* B2 MgAg, Cd_Mg defect, 1 in 16: DFT-PBE lattice constant a 3.336 Å, mean distance from the doped site to its 8 nearest neighbours 2.929 Å, change in volume per atom 0.256 %
* In4P2AsSb in Pmm2, neutral P-on-In antisite (next to 1 As, 2 P and 1 Sb), 32-atom cell, from the pure elements: PET-OMAD-S (machine-learned potential) formation energy 1.71 eV
* tetragonal zirconium germanate in I-4m2, No. 119, Sc_Zr defect, 1 in 5: DFT-r2SCAN net spin moment of the cell 1 μB, largest spin moment on one atom 0.136 μB
* trigonal HfSnSSe3 in P3m1, No. 156, As_S defect, 1 in 4: DFT-HSE06 (remark: doubtful: the step to a band edge, which was taken from another method's bands, may not hold here) calculated gap between filled and empty levels 0.000 eV
* rhombohedral ordered In0.5Ga0.5AlO3 in R3, No. 146, Ge_Al defect (site 2 of 2), 1 in 8: DFT-PBE lattice constant a 5.121 Å, lattice constant c 13.63 Å, mean distance from the doped site to its 6 nearest neighbours 1.993 Å, change in volume per atom 1.889 %
* orthorhombic Ge2N2O in Cmc21, No. 36, (010) slab, 8.8 Å film: DFT-PBE mean distance to the nearest neighbour 1.786 Å, distance between the film's outermost nuclei 7.381 Å, shortest distance between two atoms 1.733 Å
* ilmenite sodium antimonate in R-3, No. 148, (11-20) slab, 8.0 Å film: DFT-r2SCAN ionization energy 7.20 eV
* beta-GaAlO3, (100) slab, 17.5 Å film: DFT-PBE ionization energy 6.82 eV
* L10 NiFe in P4/mmm, No. 123, (110) slab, 5.3 Å film: DFT-PBE magnetic moment 1.78 μB per atom
* orthorhombic TiWO5 in Pmn21, No. 31, (100) slab, 3.8 Å film: DFT-PBEsol mean distance to the nearest neighbour 1.778 Å, distance between the film's outermost nuclei 2.984 Å, shortest distance between two atoms 1.725 Å
* thortveitite-type magnesium pyroarsenate in C2/m, No. 12, P_As defect, 1 in 6: DFT-PBE (remark: doubtful) substitution energy -3.71 eV
* β-InGaO3: HSE06@PBE calculated band gap 3.11 eV; vs experiment: band gap 3.3 eV (β-Ga2O3 type, approximate)
* zincblende Si0.5Ge0.5, B_Si defect, 1 in 16: DFT-r2SCAN (remark: doubtful: it includes the strain energy of another functional's geometry) substitution energy 0.88 eV
* monoclinic ordered Hf0.5Zr0.5S2 in C2/m, No. 12, 2D sheet, 2 layers: DFT-PBE electron affinity 5.31 eV
* orthorhombic tridymite (silica) in C2221, No. 20: DFT-PBEsol calculated band gap 5.59 eV; vs experiment: SiO2 (quartz, P3121): band gap 9.0 eV (approximate)
* triclinic ordered Hf0.5Ti0.5SnS4 in P1, No. 1, Bi_Sn defect (site 2 of 2), 1 in 4: PBE+D3(BJ) lattice constant a 3.605 Å, lattice constant b 6.349 Å, lattice constant c 12.04 Å, mean distance from the doped site to its 6 nearest neighbours 2.681 Å, change in volume per atom 1.669 %
* C54 titanium digermanide, (100) slab, 3.8 Å film: DFT-PBE (remark: doubtful: it includes the strain energy of another functional's geometry) surface energy 1.39 J/m²
* AlSb in F-43m, (110) surface, 6.5 Å film: LAK ionization energy 5.14 eV; vs experiment: ionisation energy 5.15 eV (single crystal, (110) face, photoelectric threshold)
* trigonal ZrSeTe in P3m1, No. 156, 2D sheet, 1 layer: r2SCAN+rVV10 cleavage energy 0.30 J/m²
* monoclinic YCI in C2/m, No. 12: r2SCAN+D3(BJ) formation energy -1.23 eV per atom
* AlIn3Se4 in P1, sheet, 1 layer: rVV10 (remark: doubtful) electron affinity 4.03 eV
* B2 ScAg in Pm-3m, No. 221, (110) slab, 12.0 Å film: DFT-PBEsol density of states within about 0.2 eV of the Fermi level 0.982 states/eV per atom
* orthorhombic silicon carbide in Pmm2, No. 25, Ga_C defect (next to 4 C), under +2.4% of biaxial strain in the (010) plane, 1 in 16: DFT-PBE substitution energy -2.45 eV
* monoclinic titanium orthosilicate in P2/c, No. 13, (001) slab, 4.5 Å film: DFT-PBE electron affinity 4.42 eV